- Ti3Pd2CuO in Fd-3m: r²SCAN mean atomic volume 13 Å3/atom
- Ga2Li in R-3m: r²SCAN mean atomic volume 17 Å3/atom
- NiTaMgLiK4As4 in I222: r²SCAN mean atomic volume 24 Å3/atom
- Sc2HfIr4Al in R-3m: GGA-PBEsol mean atomic volume 16 Å3/atom
- GaBiTe in R-3m: r2SCAN+rVV10 mean atomic volume 33 Å3/atom
- Rh5RbS8 in C2/m: r²SCAN mean atomic volume 19 Å3/atom
- Ni4SiO7 in P63: r2SCAN+U mean atomic volume 10 Å3/atom
- BeZr2BN in R3m: r²SCAN mean atomic volume 12 Å3/atom
- Au3Tm3Sb4 in I-43d: r²SCAN mean atomic volume 24 Å3/atom
- Al3Ba in Cmcm: r²SCAN mean atomic volume 26 Å3/atom
- CoCaH3 in Pm-3m: r²SCAN mean atomic volume 9 Å3/atom
- AuAg3Mg4Sb4 in I-4c2: r2SCAN+rVV10 mean atomic volume 22 Å3/atom
- InLiGeO4 in P4_122: HSE mean atomic volume 11 Å3/atom
- Sn2Ge3SiO12 in Cmm2: r²SCAN mean atomic volume 10 Å3/atom
- yttrium palladium borocarbide in I4/mmm: r²SCAN mean atomic volume 13 Å3/atom
- Sb2TeS2 in Pnma: r2SCAN+D4 mean atomic volume 30 Å3/atom